[r2SCAN shifted to the HSE06 gap] trigonal RaBAsO₅ in P3₁21, trigonal: n_∞ = 1.70, high-frequency dielectric constant = 2.91, refractive index at 589 nm = 1.72, birefringence Δn at long wavelengths = 0.020, birefringence Δn at 589 nm = 0.020, ν_d = 64
[r2SCAN+rVV10] RhPtBi4 in P21/c: average QTAIM atomic volume of Rh = 20.5 Å3, average QTAIM atomic volume of Pt = 24.0 Å3, average QTAIM atomic volume of Bi = 26.1 Å3
[r²SCAN] rhombohedral MgAg₁₂In₆ in R3̄, rhombohedral: electric field gradient (EFG) V_zz at magnesium nuclei = 1.94 ×10²¹ V/m², EFG asymmetry parameter η at the Mg site = 0.00, modulus of the magnesium nuclear quadrupole coupling e²Qq/h = 9.35 MHz, frequency of the uppermost Mg NQR line = 2.80 MHz, electric field gradient (EFG) V_zz at indium nuclei = 8.34 ×10²¹ V/m², EFG asymmetry parameter η at the In site = 0.34
[r2SCAN+rVV10 shifted to the HSE06 gap] orthorhombic FrRuS₂ in Immm, orthorhombic: index of refraction for a-polarized light (589 nm) = 3.91, refractive index at 589 nm for light polarized along b = 2.22, n (E ∥ c, λ = 589 nm) = 2.29
[r2SCAN+rVV10] orthorhombic CsRb₂MgCl₅ in Immm, orthorhombic: first-neighbor distance r(Mg–Cl) = 2.47 Å, first-neighbor distance r(Rb–Cl) = 3.18 Å, first-neighbor distance r(Cs–Cl) = 3.64 Å
[r²SCAN] Hf3Pd12Au in P4/mmm: color coordinate L* = 82, a* value = -4, b* value = -1, CIE 1976 a,b chroma = 4
[r2SCAN+U] monoclinic Cs₃CuZn₂F₉ in C2/m, monoclinic: modulus of the zinc nuclear quadrupole coupling e²Qq/h = 18.8 MHz, frequency of the uppermost Zn NQR line = 5.64 MHz
[r²SCAN] rhombohedral CaUP₂ in R3̄m, rhombohedral: bare intraband plasma frequency ħω_p = 1.74 eV, energy of the lowest-lying plasmon = 16.30 eV, solar energy absorption of an opaque layer = 65 %, VLT (10 nm film) = 42 %, mean imaginary dielectric constant ε₂ due to interband transitions at wavelengths of 800 to 2500 nm = 4.9
[r²SCAN] tetragonal SrRh₂GaSn in P4/nmm, tetragonal: bare intraband plasma frequency ħω_p = 3.77 eV, lowest bare plasma energy over all polarisations = 3.07 eV, energy of the lowest-lying plasmon = 12.56 eV, plasmonic quality factor −ε_1/ε_2 at 633 nm = 0.29, solar energy absorption of an opaque layer = 39 %, VLT (10 nm film) = 30 %
[r²SCAN] CoNi in P-3m1: color coordinate L* = 86, a* value = 0.00, b* value = 1, CIE 1976 a,b chroma = 1
[r²SCAN] orthorhombic CoCr₂SeS₃ in Imm2, orthorhombic: formation energy per atom = -0.87 eV atom⁻¹
[r²SCAN] orthorhombic K₂CmF₆ in Immm, orthorhombic: electron DOS effective mass = 6.2 mₑ, N_c at 300 K = 3.9e+20 per cm³, energy separation to the opposite-spin conduction band minimum = 2.90 eV, effective mass of holes = 9.2 mₑ, m*_DOS,h = 7.0 mₑ, N_v at 300 K = 4.6e+20 per cm³